DFT results

r²SCAN+rVV10 predicts that the reaction [C6H5N]H* + Ta(NMe2)5 → [C6H5N]Ta(NMe2)4* + HNMe2 (Ta(NMe2)5 = pentakis(dimethylamido)tantalum) at a full inhibitor layer of aniline (bound by aniline → C6H6N* + ½ H2; 2.0 per nm²) on bare W(110) slab (1.48 nm² cell) (remark: not checked against measurements; an unconfirmed saddle) has a transition-state level, with the zero of energy at the separated reactants of -0.31 eV and an activation barrier relative to the adsorbed state of 0.83 eV.
rev-vdW-DF2//r²SCAN+rVV10 predicts that the reaction [C2H5O]* + Ru(EtCp)2 → EtCp* + [C2H5O]Ru(EtCp) (Ru(EtCp)2 = bis(ethylcyclopentadienyl)ruthenium) at a full inhibitor layer of ethanol (bound by EtOH + OH* → C2H5O* + H2O; 4.1 per nm²), less one molecule per cell, on amorphous TiO2 with 4.1×10¹⁴ OH/cm² (1.46 nm² cell) (remark: not checked against measurements; from a constrained structure, not a true saddle; one patch of a glass that a learned potential made; the constraint may raise the top; the products lie above the transition state) has a transition-state level, with the zero of energy at the separated reactants of 1.97 eV.
optB88-vdW//r²SCAN+rVV10 gives the reaction O-H* + Hf(MeCp)2Me(OMe) → O-Hf(MeCp)2(OMe)* + CH4 (Hf(MeCp)2Me(OMe) = methoxo(methyl)bis(methylcyclopentadienyl)hafnium) at a full inhibitor layer of butanethiol (bound by BuSH + OH* → C4H9S* + H2O; 3.3 per nm²), less one molecule per cell, on amorphous HfO2 with 6.7 OH per nm² (1.19 nm² cell) (remark: not checked against measurements; one patch of a glass that a learned potential made) a transition-state level, with the zero of energy at the separated reactants of -0.59 eV, an activation barrier relative to the adsorbed state of 0.61 eV, a ΔE_TS = E_TS(with inhibitor) − E_TS(without inhibitor), best site on each surface of 0.06 eV, a final-state energy with products adsorbed, relative to reactants at infinite separation of -2.80 eV and a reaction energy including product desorption, relative to the separated reactants of -2.65 eV.
rev-vdW-DF2//r²SCAN+rVV10 gives the reaction Mo(NMe2)4 → C8H23MoN4* + H* (by C-H scission, on the surface's metal atoms; Mo(NMe2)4 = tetrakis(dimethylamido)molybdenum) at a full inhibitor layer of acetylacetone (enol) (bound by Hacac → C5H7O2* + ½ H2; 3.4 per nm²) on clean (100)-oriented TiN surface (1.78 nm² cell) (remark: not checked against measurements; from a constrained structure, not a true saddle; its electronic state is in doubt) a transition-state level, with the zero of energy at the separated reactants of 3.15 eV, an activation barrier relative to the adsorbed state of 3.64 eV and a ΔE_TS = E_TS(with inhibitor) − E_TS(without inhibitor), best site on each surface of 5.59 eV.
r²SCAN on r²SCAN+rVV10 geometries predicts that the reaction P-O + HCl → P-Cl + H-O of one molecule with one P-O bond in Si32P4O74 model of phosphosilicate glass with one phosphorus atom per eight silicon atoms (at one 1.6 Å bond picked for a low transition state, with the attacked P bonded to 4 O, and the leaving O to 2 P at an angle of 133° to the bond) (remark: barely checked against measurements; the glass is a bond-switching model; other bonds change too; probably about 0.2 eV too low, to judge by coupled cluster on molecules; the highest of 2 saddles; a higher saddle may lie on the way) has a barrier height ΔE‡ relative to the infinitely separated molecule and glass of 1.52 eV and an activation energy relative to the molecule's lowest-energy state next to the bond of 1.55 eV.
rev-vdW-DF2//r²SCAN+rVV10 predicts that the reaction HfCl4 → HfCl3* + Cl* at a full inhibitor layer of butyl(dimethylamino)dimethylsilane (bound by SiMe2(nBu)(NMe2) → SiC8H20N* + ½ H2; 1.3 per nm²), less one molecule per cell, on bare Cu(111) slab (1.48 nm² cell) (remark: not checked against measurements) has a transition-state level, with the zero of energy at the separated reactants of -0.94 eV, an activation barrier relative to the adsorbed state of 0.11 eV, a ΔE_TS = E_TS(with inhibitor) − E_TS(without inhibitor), best site on each surface of -0.31 eV and a final-state energy with products adsorbed, relative to reactants at infinite separation of -1.00 eV.
rev-vdW-DF2//r²SCAN+rVV10 predicts that the reaction [CH3O3S]* + HfCl4 → Cl* + [CH3O3S]HfCl3* at a full inhibitor layer of methanesulfonic acid (bound by MeSO3H → CH3SO3* + ½ H2; 5.7 per nm²), less one molecule per cell, on bare Ru(0001) (1.57 nm² cell) (remark: not checked against measurements; the top may be a constrained point on the way into the layer) has a transition-state level, with the zero of energy at the separated reactants of -0.35 eV.
HSE06-D3(BJ)//r²SCAN+rVV10 gives the reaction HfCl4 → HfCl3* + Cl* at a full inhibitor layer of aniline (bound by aniline → C6H6N* + H*; 1.4 per nm²) on dehydrated surface of amorphous SiO2 bearing strained, exposed Si centers and 1.4 free OH groups per square nanometer (1.45 nm² cell) (remark: not checked against measurements; an unconfirmed saddle; one patch of a glass that a learned potential made; the slab has a lower form) a transition-state level, with the zero of energy at the separated reactants of 0.02 eV, an activation barrier relative to the adsorbed state of 1.34 eV and a ΔE_TS = E_TS(with inhibitor) − E_TS(without inhibitor), best site on each surface of 1.11 eV.
optB88-vdW//r²SCAN+rVV10 predicts that the reaction [C2H3O2]* + Mo(NMe2)4 → NMe2* + [C2H3O2]Mo(NMe2)3 (Mo(NMe2)4 = tetrakis(dimethylamido)molybdenum) at a full inhibitor layer of acetic acid (bound by AcOH + NH2* → C2H3O2* + NH3; 4.3 per nm²) on non-crystalline Si3N4 with 4.3 surface NH2 and 4.3 surface NH per square nanometer (1.16 nm² cell) (remark: not checked against measurements; its edge-sharing tetrahedra may be unusually reactive; one patch of a glass that a learned potential made; the slab has a lower form) has a transition-state level, with the zero of energy at the separated reactants of 1.51 eV, an activation barrier relative to the adsorbed state of 2.45 eV, a final-state energy with products adsorbed, relative to reactants at infinite separation of -0.61 eV and a reaction energy including product desorption, relative to the separated reactants of 0.36 eV.
optB88-vdW//r²SCAN+rVV10 gives the reaction SiH2(NEt2)2 → C8H21N2Si* + H* (by C-H scission; SiH2(NEt2)2 = bis(diethylamino)silane) at a full inhibitor layer of butanethiol (bound by BuSH → C4H9S* + ½ H2; 5.9 per nm²) on bare Mo(110) slab (1.54 nm² cell) (remark: not checked against measurements; from a constrained structure, not a true saddle) a transition-state level, with the zero of energy at the separated reactants of 4.53 eV, an activation barrier relative to the adsorbed state of 5.25 eV and a ΔE_TS = E_TS(with inhibitor) − E_TS(without inhibitor), best site on each surface of 6.96 eV.
r²SCAN+rVV10 predicts that the reaction Si-OH + HF → Si-F + H2O of one molecule with one Si-OH bond in amorphous SiO2 with one OH group to six Si (modelled as Si36O75H6) (lowest found in a search over such bonds) (remark: barely checked against measurements; the glass is a bond-switching model; probably about 0.2 eV too low, to judge by coupled cluster on molecules) has a barrier height ΔE‡ relative to the infinitely separated molecule and glass of 0.30 eV.
rev-vdW-DF2//r²SCAN+rVV10 predicts that the reaction O-H* + WF6 → O-WF5* + HF at a full inhibitor layer of bis(dimethylamino)dimethylsilane (bound by SiMe2(NMe2)2 + H* → SiC4H12N* + C2H7N; 1.8 per nm²), less one molecule per cell, on amorphous Al2O3 with 7.2×10¹⁴ OH/cm² (1.11 nm² cell) (remark: not checked against measurements; one patch of a glass that a learned potential made; the slab has a lower form) has a transition-state level, with the zero of energy at the separated reactants of -0.12 eV, an activation barrier relative to the adsorbed state of 0.65 eV and a ΔE_TS = E_TS(with inhibitor) − E_TS(without inhibitor), best site on each surface of 0.35 eV.
r²SCAN+rVV10 gives the reaction CoCp2 → Co(C5H5)* + C5H5* (CoCp2 = bis(cyclopentadienyl)cobalt) at a full inhibitor layer of acetylacetone (enol) (bound by Hacac → C5H7O2* + ½ H2; 2.7 per nm²) on bare Co(0001) slab (1.47 nm² cell) (remark: not checked against measurements; a structure isn't fully relaxed; a surface atom is drawn up, over an unknown barrier; from a constrained structure, not a true saddle; the inhibitors move aside, over an unknown barrier) a transition-state level, with the zero of energy at the separated reactants of 4.06 eV, an activation barrier relative to the adsorbed state of 4.68 eV and a ΔE_TS = E_TS(with inhibitor) − E_TS(without inhibitor), best site on each surface of 5.24 eV.